Simulation summary

## hydroxylated m-HfO2(-111) slab, 2.3 OH nm⁻² terminal and 2.3 OH nm⁻² bridging, one impact of a neutral 25 eV Ar atom, normal incidence aimed 0.89 Å from one O and 1.97 Å from another, these lying 1.8 Å and 1.3 Å below the top respectively, slab at 0 K
r²SCAN molecular dynamics results
remark: not checked against measurements; one trajectory, not a mean
number of bonds of the slab remaining broken among retained atoms, after relaxation: 0.00
number of bonds created between the surviving slab atoms after relaxation: 1

## α-quartz SiO2(0001) slab carrying 9.7 geminal silanols per nm², onto which 2.8 HCl per nm² were placed, one impact of a neutral 25 eV Ar atom, θ = 0°, impact point 0.1 Å from the uppermost Si atom, impact parameters 1.83 Å and 1.46 Å to two H atoms at +1.2 Å and +0.7 Å relative to the top, T_s = 0 K
r²SCAN molecular dynamics results
remark: not checked against measurements; a longer run might end differently; one trajectory, not a mean
number of bonds of the slab remaining broken among retained atoms, after relaxation: 3
number of bonds created between the surviving slab atoms after relaxation: 4